Simulation summary

When an O atom (bonded to 1 In, 1 Ga and 1 Zn; 3.60 Å from the defect) at an O vacancy (charge +2; the missing O was bonded to 1 In, 1 Ga and 1 Zn; nearest metals Ga at 2.1 Å, Zn at 2.1 Å, In at 2.5 Å, Ga at 3.0 Å and Zn at 3.4 Å) in amorphous InGaZnO4 is calculated with LAK on r²SCAN geometries (remark: such values missed their lab check; a learned potential made the glass), the ¹⁷O quadrupolar coupling constant C_Q is 5.12 MHz. We ran HSE06 on r²SCAN geometries on an O atom (bonded to 1 Ga and 3 Zn; 3.88 Å from the defect) at an O vacancy (charge 0; the missing O was bonded to 1 Ga and 3 Zn; nearest metals Ga at 1.4 Å, Zn at 1.7 Å, Zn at 2.0 Å, Zn at 2.2 Å and In at 2.9 Å) in amorphous multicomponent oxide with In, Ga and Zn cations in a mole ratio of 1:1:2 (remark: such values missed their lab check; a learned potential made the glass) and found that its ¹⁷O quadrupolar coupling constant C_Q is -2.79 MHz. When an O atom (bonded to 3 In and 1 Ga; 3.20 Å from the defect) at an O vacancy (charge 0; the missing O was bonded to 3 In and 1 Ga; nearest metals Ga at 1.5 Å, In at 1.8 Å, In at 2.4 Å, In at 3.3 Å and Ga at 3.3 Å) in indium gallium oxide (amorphous, 3 In per 1 Ga) is calculated with HSE06 on r²SCAN geometries (remark: such values missed their lab check; a learned potential made the glass), the ¹⁷O quadrupolar coupling constant C_Q is 2.92 MHz. When an O atom (bonded to 3 Ga; 2.32 Å from the defect) at interstitial H (charge +1; as a hydroxyl; nearest metals Ga at 2.4 Å, Ga at 2.6 Å, Ga at 2.6 Å, Ga at 3.1 Å and Ga at 3.4 Å) in amorphous Ga$_{2}$O$_{3}$ is calculated with LAK on r²SCAN geometries (remark: such values missed their lab check; a learned potential made the glass; includes a lasting rearrangement of the glass), the ¹⁷O quadrupolar coupling constant C_Q is 5.41 MHz. We ran HSE06 on r²SCAN geometries on an O atom (bonded to 4 In; 3.50 Å from the defect) at an O vacancy holding one H (charge -1; as H on metal; the missing O was bonded to 2 In and 1 Ga; nearest metals In at 1.8 Å, In at 2.2 Å, Ga at 2.9 Å, Ga at 3.2 Å and Ga at 3.2 Å) in amorphous In-Ga oxide (In:Ga = 2:1) (remark: such values missed their lab check; a learned potential made the glass; it may ionize in a larger cell; metals trap two of the electrons, and in HSE06 such forms are almost never as stable as charge +1; the sign means little, as η is near 1) and found that its ¹⁷O quadrupolar coupling constant C_Q is -1.55 MHz. When an O atom (bonded to 2 In, 1 Ga and 1 Zn at 1.91 to 2.26 Å) in amorphous multicomponent oxide with In, Ga and Zn cations in a mole ratio of 2:1:1 (pristine, quenched model 5) is calculated with r2SCAN (remark: such values missed their lab check; a learned potential made the glass; the sign means little, as η is near 1), the ¹⁷O quadrupolar coupling constant C_Q is -2.29 MHz and the EFG tensor asymmetry is 0.90. We ran LAK on r²SCAN geometries on an O atom (bonded to 1 Ga and 3 Zn at 1.84 to 2.26 Å) in amorphous multicomponent oxide with In, Ga and Zn cations in a mole ratio of 1:3:6 (pristine, quenched model 1) (remark: such values missed their lab check; a learned potential made the glass; the sign means little, as η is near 1) and found that its ¹⁷O quadrupolar coupling constant C_Q is 3.87 MHz. We ran HSE06 on r²SCAN geometries on an O atom (bonded to 2 In, 1 Ga and 1 Zn; 2.94 Å from the defect) at interstitial H (charge +1; as a hydroxyl; nearest metals In at 2.7 Å, Ga at 2.7 Å, In at 2.7 Å, In at 2.8 Å and In at 2.9 Å) in amorphous multicomponent oxide with In, Ga and Zn cations in a mole ratio of 4:1:1 (remark: such values missed their lab check; a learned potential made the glass) and found that its ¹⁷O quadrupolar coupling constant C_Q is 3.39 MHz. We ran LAK on r²SCAN geometries on an O atom (bonded to 1 In and 3 Zn; 3.82 Å from the defect) at interstitial H (charge +1; as a hydroxyl; nearest metals Zn at 2.5 Å, Zn at 2.6 Å, In at 2.6 Å, In at 2.6 Å and Zn at 2.8 Å) in indium zinc oxide (amorphous, 1 In per 2 Zn) (remark: such values missed their lab check; a learned potential made the glass) and found that its ¹⁷O quadrupolar coupling constant C_Q is 1.88 MHz. We ran r2SCAN on an O atom (bonded to 3 In and 1 Zn at 2.09 to 2.26 Å) in amorphous In-Ga-Zn oxide (In:Ga:Zn = 2:1:3) (defect-free, quenched sample 2) (remark: such values missed their lab check; a learned potential made the glass) and found that its ¹⁷O quadrupolar coupling constant C_Q is 3.59 MHz and its EFG tensor asymmetry is 0.32. When an O atom (bonded to 1 In and 2 Ga; 2.55 Å from the defect) at an O vacancy holding one H (charge -1; as H on metal; the missing O was bonded to 3 Ga; nearest metals Ga at 1.8 Å, Ga at 2.2 Å, Ga at 2.4 Å, Ga at 2.8 Å and Zn at 3.2 Å) in amorphous In-Ga-Zn oxide (In:Ga:Zn = 1:4:1) is calculated with HSE06 on r²SCAN geometries (remark: such values missed their lab check; a learned potential made the glass; it may ionize in a larger cell; metals trap two of the electrons, and in HSE06 such forms are almost never as stable as charge +1), the ¹⁷O quadrupolar coupling constant C_Q is 6.66 MHz. We ran r2SCAN on an O atom (bonded to 2 Ga and 2 Zn at 1.87 to 2.15 Å) in gallium zinc oxide (amorphous, 2 Ga per 1 Zn) (pristine, quenched model 1) (remark: such values missed their lab check; a learned potential made the glass) and found that its ¹⁷O quadrupolar coupling constant C_Q is 2.06 MHz and its EFG tensor asymmetry is 0.83. When an O atom (bonded to 1 In, 1 Ga and 2 Zn at 1.91 to 2.21 Å) in amorphous In-Ga-Zn oxide (In:Ga:Zn = 4:2:3) (defect-free, quenched sample 2) is calculated with r2SCAN (remark: such values missed their lab check; a learned potential made the glass), the ¹⁷O quadrupolar coupling constant C_Q is 2.63 MHz and the EFG tensor asymmetry is 0.84. When an O atom (bonded to 1 In, 1 Ga and 2 Zn; 3.57 Å from the defect) at interstitial H (charge -1; as a hydroxyl; nearest metals Zn at 2.4 Å, In at 2.7 Å, In at 2.8 Å, Ga at 2.8 Å and Ga at 3.0 Å) in amorphous multicomponent oxide with In, Ga and Zn cations in a mole ratio of 1:3:2 is calculated with LAK on r²SCAN geometries (remark: such values missed their lab check; a learned potential made the glass; it may ionize in a larger cell; metals trap two of the electrons, and in HSE06 such forms are almost never as stable as charge +1; the sign means little, as η is near 1), the ¹⁷O quadrupolar coupling constant C_Q is -2.20 MHz. We ran HSE06 on r²SCAN geometries on an O atom (bonded to 2 In and 1 Ga; 3.52 Å from the defect) at interstitial H (charge +1; as a hydroxyl; nearest metals Zn at 2.4 Å, Ga at 2.4 Å, In at 2.4 Å, Ga at 2.8 Å and In at 2.8 Å) in amorphous multicomponent oxide with In, Ga and Zn cations in a mole ratio of 1:2:1 (remark: such values missed their lab check; a learned potential made the glass) and found that its ¹⁷O quadrupolar coupling constant C_Q is 3.67 MHz. When an O atom (bonded to 3 In; 2.59 Å from the defect) at interstitial H (charge -1; as H on metal; nearest metals In at 1.8 Å, In at 2.0 Å, In at 2.8 Å, In at 3.2 Å and In at 3.3 Å) in amorphous In$_{2}$O$_{3}$ is calculated with r2SCAN (remark: such values missed their lab check; a learned potential made the glass; usually not the lowest form at this charge), the ¹⁷O quadrupolar coupling constant C_Q is 5.55 MHz and the EFG tensor asymmetry is 0.31. When an O atom (bonded to 2 In and 1 Ga at 1.90 to 2.13 Å) in amorphous multicomponent oxide with In, Ga and Zn cations in a mole ratio of 3:1:1 (pristine, quenched model 2) is calculated with r²SCAN with semicore states (remark: such values missed their lab check; a learned potential made the glass), the ¹⁷O quadrupolar coupling constant C_Q is 5.85 MHz. When an O atom (bonded to 3 In and 1 Ga at 1.86 to 2.31 Å) in indium gallium oxide (amorphous, 1 In per 1 Ga) (pristine, quenched model 2) is calculated with HSE06 on r²SCAN geometries (remark: such values missed their lab check; a learned potential made the glass), the ¹⁷O quadrupolar coupling constant C_Q is -1.80 MHz. We ran LAK on r²SCAN geometries on an O atom (bonded to 2 Ga and 2 Zn; 3.57 Å from the defect) at an O vacancy holding two H (charge 0; as two H on metals; the missing O was bonded to 2 In, 1 Ga and 1 Zn; nearest metals In at 2.1 Å, In at 2.1 Å, Ga at 2.3 Å, Zn at 2.8 Å and Ga at 3.3 Å) in amorphous multicomponent oxide with In, Ga and Zn cations in a mole ratio of 3:1:2 (remark: such values missed their lab check; a learned potential made the glass; includes a lasting rearrangement of the glass) and found that its ¹⁷O quadrupolar coupling constant C_Q is -3.44 MHz. We ran HSE06 on r²SCAN geometries on an O atom (bonded to 2 In and 2 Zn at 1.91 to 2.35 Å) in amorphous multicomponent oxide with In, Ga and Zn cations in a mole ratio of 5:1:3 (pristine, quenched model 1) (remark: such values missed their lab check; a learned potential made the glass) and found that its ¹⁷O quadrupolar coupling constant C_Q is 3.75 MHz. We ran r2SCAN on an O atom (bonded to 4 Zn at 1.94 to 2.08 Å) in amorphous multicomponent oxide with In, Ga and Zn cations in a mole ratio of 1:1:4 (pristine, quenched model 3) (remark: such values missed their lab check; a learned potential made the glass) and found that its ¹⁷O quadrupolar coupling constant C_Q is 3.79 MHz and its EFG tensor asymmetry is 0.02.